r²SCAN+rVV10 predicts that a surface O atom (bonded to 2 Hf, and to Al of the adsorbate; 0.1 Å above the adsorbate-free surface's top heavy atom) beside intact adsorbed AlMe2Cl on bare monoclinic HfO2(001) (coverage 0.95 per nm²) (remark: the surface is metastable, as it has a lower form; a bond of the surface opens) has a shortest O–Hf bond of 2.03 Å, an O-Hf bond length (max) of 2.17 Å and a length of the O-Al bond to the adsorbed species of 1.80 Å.